{"formula": "ScMo3O7(OH)", "sg": "P6_3mc, no. 186", "case": "(11-22)-oriented surface", "xc": "r2SCAN+U", "remark": "may be polar", "surface formation energy [J/m^2]": 1.52}
{"formula": "YAg2Zn2GaTe2O12", "sg": "I4_1/acd, no. 142", "case": "(1 0 1)-oriented surface", "xc": "r²SCAN", "surface formation energy [J/m^2]": 1.12}
{"formula": "ordered Cs0.5Na0.5GdS2", "sg": "R-3m, no. 166", "case": "(0001)-oriented surface", "xc": "r2SCAN+rVV10", "surface formation energy [J/m^2]": 0.54}
{"formula": "P2Te2S", "sg": "R-3m, no. 166", "case": "(01-15)-oriented surface", "xc": "r2SCAN+rVV10", "remark": "perhaps lowered by a distortion", "surface formation energy [J/m^2]": 0.21}
{"formula": "lizardite-1T (Mg3Si2O5(OH)4)", "case": "(10-12)-oriented surface", "xc": "r2SCAN+rVV10", "remark": "perhaps lowered by a distortion", "surface formation energy [J/m^2]": 1.05}
{"formula": "In6AsP5", "sg": "P31m, no. 157", "case": "(21-30)-oriented surface", "xc": "r2SCAN+rVV10", "surface formation energy [J/m^2]": 0.75}
{"formula": "Ta5Mo4B2", "sg": "Cmmm, no. 65", "case": "(1 3 1)-oriented surface", "xc": "r²SCAN", "surface formation energy [J/m^2]": 3.14}
{"formula": "Sn2SiS4", "sg": "P21", "case": "(10-2) surface", "xc": "r2SCAN+rVV10", "remark": "perhaps lowered by a distortion", "surface formation energy [J/m^2]": 0.29}
{"formula": "ordered PtSe0.25S0.75", "sg": "P2, no. 3", "case": "(1 1 -2)-oriented surface", "xc": "r²SCAN", "surface formation energy [J/m^2]": 1.04}
{"formula": "Tl3AsSe3", "sg": "P2_13, no. 198", "case": "(1 1 1)-oriented surface", "xc": "r2SCAN+rVV10", "surface formation energy [J/m^2]": 0.33}
{"formula": "ordered Ga0.5Al0.5BO3", "sg": "R-3, no. 148", "case": "(10-14)-oriented surface", "xc": "r²SCAN", "surface formation energy [J/m^2]": 0.96}
{"formula": "Ti2GaN", "sg": "P63/mmc", "case": "(10-12) surface", "xc": "GGA-PBEsol", "surface formation energy [J/m^2]": 2.26}
{"formula": "Ta2W3Si10", "sg": "C2/m, no. 12", "case": "(0 1 0)-oriented surface", "xc": "r²SCAN", "surface formation energy [J/m^2]": 2.35}
{"formula": "Tl2Ni2O7", "sg": "Imma, no. 74", "case": "(0 0 1)-oriented surface, without spin polarization", "xc": "r2SCAN+U", "remark": "may be polar", "surface formation energy [J/m^2]": 1.22}
{"formula": "CaCu4Au", "sg": "P-6m2, no. 187", "case": "(10-11)-oriented surface", "xc": "r²SCAN", "surface formation energy [J/m^2]": 1.26}
{"formula": "SrAgAl4Si2", "sg": "R-3m, no. 166", "case": "(10-14)-oriented surface", "xc": "r²SCAN", "surface formation energy [J/m^2]": 0.82}
{"formula": "GaAl3As4", "sg": "R3m", "case": "(11-20) surface", "xc": "r²SCAN", "surface formation energy [J/m^2]": 0.82}
{"formula": "Ga2Ge2As", "sg": "I4_1/amd, no. 141", "case": "(1 0 7)-oriented surface", "xc": "r²SCAN", "surface formation energy [J/m^2]": 0.77}
{"formula": "Ta4C3", "sg": "R3m, no. 160", "case": "(10-14)-oriented surface", "xc": "r²SCAN", "surface formation energy [J/m^2]": 2.75}
{"formula": "half-Heusler TiNiPb", "sg": "F-43m", "case": "(111) surface, no spin", "xc": "r²SCAN", "surface formation energy [J/m^2]": 1.64}
{"formula": "calcite-type ScBO3", "case": "(10-14)-oriented surface", "xc": "r²SCAN", "surface formation energy [J/m^2]": 0.96}
{"formula": "RbTlNb2Mo2O12", "sg": "R3m, no. 160", "case": "(11-26)-oriented surface", "xc": "r²SCAN", "surface formation energy [J/m^2]": 0.29}
{"formula": "KNa2Pb3Mg3In3Se12", "sg": "P2/m, no. 10", "case": "(1 3 1)-oriented surface", "xc": "r²SCAN", "surface formation energy [J/m^2]": 0.30}
{"formula": "ordered NaSn0.5Ge0.5Br3", "sg": "R3, no. 146", "case": "(11-20)-oriented surface", "xc": "r2SCAN+rVV10", "surface formation energy [J/m^2]": 0.20}
{"formula": "MgZn4InGaO8", "sg": "R3m, no. 160", "case": "(11-23)-oriented surface", "xc": "r²SCAN", "surface formation energy [J/m^2]": 1.32}
{"formula": "TlIn2I3", "sg": "P-3m1, no. 164", "case": "(10-11)-oriented surface", "xc": "r2SCAN+rVV10", "surface formation energy [J/m^2]": 0.25}
{"formula": "Li2MgGe3", "sg": "Cmcm", "case": "(010) surface", "xc": "r2SCAN+rVV10", "surface formation energy [J/m^2]": 0.57}
{"formula": "NF3", "sg": "P-1, no. 2", "case": "(1 -1 1)-oriented surface", "xc": "r2SCAN+rVV10", "surface formation energy [J/m^2]": 0.09}
{"formula": "Sc2SbTe", "sg": "R-3m", "case": "(10-17) surface", "xc": "r2SCAN+rVV10", "surface formation energy [J/m^2]": 0.80}
{"formula": "Cu2Ta4O11", "sg": "R-3c, no. 167", "case": "(10-14)-oriented surface", "xc": "r2SCAN+U", "remark": "perhaps lowered by a distortion", "surface formation energy [J/m^2]": 0.94}
{"formula": "YBiO2Se", "sg": "Cmcm, no. 63", "case": "(1 3 0)-oriented surface", "xc": "r²SCAN", "surface formation energy [J/m^2]": 0.74}
{"formula": "NiAl9", "sg": "P4/mmm, no. 123", "case": "(1 0 5)-oriented surface, without spin polarization", "xc": "r²SCAN", "surface formation energy [J/m^2]": 1.02}